First-principles data

Compound & Symmetry & Case & Theory & Result \\
\hline
PdNiGe2 & Pmn21 & +0.5% uniaxial strain along [100] & GGA-PBEsol & unit-cell parameter a 3.501 Å; b lattice parameter 5.562 Å; c-axis lattice parameter 5.983 Å; D$_{calc}$ 8.848 g/cm^3; mean distance to the closest neighbouring atom 2.407 Å; min. Ge–1NN distance 2.399 Å \\
HfZrTiN$_{3}$ & P-3m1, trigonal & P-3m1 order with 0% unlike pairs & MACE-MPA-0 (machine-learned potential) & E$_{form}$ -1.8 eV atom⁻¹ \\
rhombohedral LaAlO3 & R-3c & +1% biaxial strain in the (11-20) plane & PET-OMat-S (machine-learned potential) & elastic strain energy 2.183 meV atom⁻¹; mean in-plane stress σ$_{∥}$ (positive = tensile) 3.444 GPa \\
MoSe$_{2}$ & - & 2D slab, +0.75% biaxial strain in its plane & GFN1-xTB (tight binding) & elastic strain energy 1.072 meV atom⁻¹; average in-plane stress (tensile positive) 0.691 N/m \\